First-principles data

At the hybrid DFT (HSE06) level, K2ZnCoF6 (space group Fm-3m) shows a calculated band gap of 5.1 eV.